Calculated properties

| crystal | symmetry | theory | effective mass of electrons [m_e] |
|---|---|---|---|
| I2Cl | #5 | r2SCAN+rVV10 | 1.10 |
| IrAgS2 | #13 | DFT-r2SCAN | 0.35 |
| TiAg2CaS4 | #121 | DFT-r2SCAN | 1.10 |
| Rb2TeF8 | Imm2 | DFT-r2SCAN | 1.40 |
| AlHg2RbSe4 | #23 | r2SCAN+rVV10 | 0.25 |
| Cs2PdAuO4 | Amm2 | DFT-r2SCAN | 3.90 |
| La2MnTiS6 | P21/c | DFT-r2SCAN | 4.00 |
| SnZrCd2O6 | #146 | DFT-r2SCAN | 0.33 |
| AlInMgSe4 | #82 | r2SCAN+rVV10 | 0.25 |
| 2H-vanadium(IV) sulfide | - | r2SCAN+rVV10 | 2.20 |
| CaCr2(PO4)2 | P-1 | r2SCAN+U | 34.00 |
| LiFr2SbCl6 | #225 | r2SCAN+rVV10 | 0.74 |
| Ag2VO6As | #2 | DFT-r2SCAN | 2.80 |
| Rb2Li2SnO4 | C2/m | DFT-r2SCAN | 0.42 |
| Sr2MnTiO6 | Fm-3m | r2SCAN+U | 0.50 |
| plutonium(IV) fluoride (PuF4) | #69 | r2SCAN+rVV10 | 10.00 |
| niobium oxide phosphate (NbO(PO4)) | #62 | DFT-r2SCAN | 4.00 |
| VNpSr2O6 | #14 | DFT-r2SCAN | 5.80 |
| AgNaKCl3 | #11 | r2SCAN+rVV10 | 0.64 |
| P2Se2O9 | #9 | DFT-r2SCAN | 8.90 |
| CrPtPbO6 | #163 | DFT-r2SCAN | 5.30 |
| Cs3MnI5 | I4/mcm | r2SCAN+U+rVV10 | 5.10 |
| PdHg2KF8 | #2 | DFT-r2SCAN | 26.00 |
| HfCaNa2H8 | #82 | DFT-r2SCAN | 0.92 |